Task: estimate the DD-r2SCANH with spin-orbit coupling result for Ta3SI3Br4 (P3m1).
Answer: excess of the least direct gap over the band gap by DD-r2SCANH 0.00 eV

Task: estimate the r2SCAN result for ZnY2O4 (Fd-3m).
Answer: magnetic moment 0.00 μB per atom

Q: What does r2SCAN give for Co2AlGe (Fm-3m)?
A: The bulk modulus is 197 GPa.

Task: estimate the r2SCAN+rVV10 result for Ca3Ga3NbSi2O14 (P321).
Answer: bulk modulus 115 GPa

Task: estimate the LDA result for interstitial C in Zr6P2O (C2/m).
Answer: binding energy of one added C atom 2.16 eV, volume that one added C atom takes up 4.2 Å³ and change of the cell's net moment with one C atom added 0.00 μB

Q: What does r2SCAN+rVV10 give for a (01-2)-oriented surface of Bi3SiS6 (P-1)?
A: The semilocal ionisation energy is 5.39 eV and the semilocal electron affinity is 4.26 eV.

Q: What does a hydrogen-like model (on r2SCAN+rVV10's band mass) give for Ba on Rb's site in Rb4SBr2 (I41/amd) (remark: a hydrogen-like estimate)?
A: The dopant donor level below the conduction-band bottom, by HSE06 is 0.16 eV and the defect's deepest level by HSE06, from the nearer band edge is 0.16 eV.

Q: What does r2SCAN give for a dilute F solute in Ti3SiC2 (P63/mmc)?
A: The heat of solution of F on C's site is -2.66 eV, the heat of solution of F on C's site at saturation is 1.96 eV and the change of volume by one atom of F on C's site is 0.1 Å³.

Task: estimate the r2SCAN result for CuNb2Si2 (Immm).
Answer: elongation of the equilibrium shape 1.2, flatness of the equilibrium shape 1.103, share of the equilibrium shape on its main form of face 38 %, mean surface energy of the equilibrium shape 1.89 J/m², formation energy of a 5 nm particle -0.331 eV per atom and sphericity of the equilibrium shape 0.93

Q: What does G0W0@r2SCAN (with r2SCAN's spin-orbit coupling added) give for chalcopyrite LiGaTe2 (I-42d)?
A: The theoretical least direct gap by G0W0 with spin-orbit coupling is 2.81 eV and the theoretical excess of the least direct gap over the band gap by G0W0 with spin-orbit coupling is 0.09 eV.

Q: What does r2SCAN give for wurtzite-stannite copper zinc silicon sulfide?
A: The density is 4.04 g/cm³, the energy above competing phases is -15 meV/atom and the cohesive energy is 3.90 eV/atom.
Experiment gives Cu2ZnSiS4 (Pmn21) a density of 3.94 g/cm³ (orthorhombic).

Q: What does a hydrogen-like model (on r2SCAN+rVV10's band mass) give for Na on Ge's site in Sc2GeTe4 (C2/m) (remark: a hydrogen-like estimate)?
A: The defect's acceptor level, above the valence-band top is 0.00 eV and the defect's deepest level, from the nearer band edge is 0.00 eV.